DFT results

Crystal & Symmetry & Case & Functional & Remark & Result \\
\hline
cubic PbSrBiSbO6 & F-43m & - & DFT-LDA & - & effective mass of electrons 0.33 mₑ \\
Cd5S2SeTe2 & I4mm & - & GGA-PBEsol & - & D(E) averaged from about 0.2 eV below to about 0.2 eV above E_F 0.165 states/eV per atom \\
monoclinic copper fluoride CuF3 & C2/m & +3% shear strain between [010] and [001] & r2SCAN+D3(BJ) & - & average distance from each atom to its closest neighbor 1.901 Å; smallest first-neighbour distance of fluorine 1.900 Å; largest F–ligand distance in the first coordination shell 1.903 Å \\
Hf2TiSe6 & C2/m & +1% uniaxial strain along [010], other dimensions held & BEEF-vdW & doubtful: the gap is so narrow that the bands may be crossed or inverted & theoretical smallest direct gap 0.090 eV \\
trigonal barium scandium rhodium oxide BaScRhO6 & P-31c & -1% biaxial strain in the (0001) plane & r2SCAN meta-GGA & - & atomic volume 15.4 A^3/atom \\
monoclinic lithium aluminum oxide LiAlO2 & Cm & - & SOGGA11-X & - & theoretical E_gap 7.22 eV \\
rhombohedral hafnium vanadium carbide HfV2C2 & R-3m & - & DFT-LDA & - & D(E) averaged from about 0.2 eV below to about 0.2 eV above E_F 0.441 states/eV per atom \\
Zn4BiAs2 & P1 & - & rev-vdW-DF2 & - & D(E) averaged from about 0.4 eV below to about 0.4 eV above E_F 0.255 states/eV per atom \\
CrRhNi2 & F222 & +2.4% biaxial strain in the (001) plane, other dimensions held & LAK & - & magnetization M 0.35 μB per atom \\
monoclinic ordered ZnS0.5Se0.25Te0.25 & Pm & -0.8% biaxial strain in the (001) plane & PET-OMAD-S (machine-learned potential) & - & atomic volume 21.9 A^3/atom \\
Rb2MgCdF6 & Fm-3m & +1% biaxial strain in the (001) plane & r2SCAN meta-GGA & - & effective mass of electrons 0.55 mₑ \\
orthorhombic ordered Ta0.5Nb0.5N & Pmma & - & HSEsol+SOC & - & theoretical E_gap 0.00 eV \\
monoclinic beryllium zinc mercury telluride BeZnHg3Te5 & Pm & -3% biaxial strain in the (001) plane & evGW0@r2SCAN & - & theoretical smallest direct gap 0.718 eV \\
GeH2ClI & Pna21 & at 8 GPa & HSE06+D3 & - & largest I–ligand distance in the first coordination shell 2.510 Å; relative change in volume ΔV/V_0 -36.31 % \\
hafnium zirconium tantalum sulfide HfZrTaS6 & - & 2D sheet & r2SCAN+rVV10 & - & D(E) averaged from about 0.2 eV below to about 0.2 eV above E_F 0.333 states/eV per atom \\
orthorhombic strontium cobalt fluoride SrCoF4 & Cmcm & - & r2SCAN meta-GGA & - & atomic volume 14.0 A^3/atom \\
Sr3MoO6 & C2/m & -0.75% uniaxial strain along [010] & GGA-PBEsol & - & strain energy 0.349 meV atom⁻¹; uniaxial tensile stress (negative in compression) -0.902 GPa \\
tetragonal MgBeGe2P4 & I-4 & - & PET-OMat-S (machine-learned potential) & - & ΔH_f -0.26 eV per atom \\
orthorhombic hafnium chromium nitride HfCr2N & Immm & - & GGA-PBEsol & doubtful & D(E) averaged from about 0.4 eV below to about 0.4 eV above E_F 0.982 states/eV per atom; spin polarization near the Fermi level 20.95 %; maximum local spin moment 1.286 Bohr magnetons; ΔE vs. Cmmm order 143.8 meV atom⁻¹ \\
rhombohedral CH6F6N3Bi & R-3m & - & HSE06+D3 & - & theoretical smallest direct gap 2.442 eV \\
monoclinic intermetallic NbMoCo & P2/m & - & HSE06 hybrid DFT & - & D(E) averaged from about 0.4 eV below to about 0.4 eV above E_F 0.784 states/eV per atom \\
hexagonal manganese palladium phosphide MnPdP & P-62m & spins 120° order & HSE06 hybrid DFT & - & magnetization M 0.00 μB per atom \\
rhombohedral intermetallic Ba2IrAu & R3m & +1.2% biaxial strain in the (0001) plane & r2SCAN meta-GGA & doubtful: the average over energy may be far from the value at the Fermi level itself, and can even change the other way & D(E) averaged from about 0.2 eV below to about 0.2 eV above E_F 0.658 states/eV per atom \\
CoPd2 & C2/m & no spin & HSE12s & doubtful: it includes the strain energy of another functional's geometry & total energy with respect to the ferromagnetically initialised solution 3060 meV per Co atom \\